First-principles data

## monoclinic bismuth tantalate (space group C2/c)
r²SCAN results
bulk modulus K: 144 GPa

## MgTi3N4 (space group R-3m)
r²SCAN results
bulk modulus K: 252 GPa

## orthorhombic molybdenum nickel boride (space group Immm)
r²SCAN results
bulk modulus K: 315 GPa

## rhombohedral O12 Rb3 Tm1 U3 (space group R-3m)
r²SCAN results
bulk modulus K: 131 GPa

## Cu (space group Fm-3m)
r²SCAN results
bulk modulus K: 164 GPa
experiment: bulk modulus = 140 GPa (cold-drawn)

## tetragonal O8 Si1 Zr3 (space group I-42m)
r²SCAN results
bulk modulus K: 228 GPa

## RuTe2 (space group Pa-3)
r²SCAN results
bulk modulus K: 120 GPa

## tetragonal Ga3 Nb1 (space group I4/mmm)
r²SCAN results
bulk modulus K: 137 GPa

## orthorhombic Br1 Cl2 K1 (space group Pbca)
r2SCAN+rVV10 results
bulk modulus K: 14 GPa

## orthorhombic Nb1 O4 Sb1 (space group Pna21)
r²SCAN results
bulk modulus K: 72 GPa

## hexagonal Cs1 O2 Y1 (space group P63/mmc)
r²SCAN results
bulk modulus K: 86 GPa

## Co2Ni2BeB4 (space group Immm)
r²SCAN results
bulk modulus K: 205 GPa

## GeF3 (space group R-3)
r²SCAN results
bulk modulus K: 20 GPa

## monoclinic Br1 Cl1 Cs1 F1 (space group Cm)
r2SCAN+rVV10 results
bulk modulus K: 16 GPa

## orthorhombic ordered Sr0.5Ca0.5TiO3 (space group Pmn21), no spin
r2SCAN+rVV10 results
bulk modulus K: 178 GPa

## CaSn (space group Cmmm)
PBEsol results
bulk modulus K: 44 GPa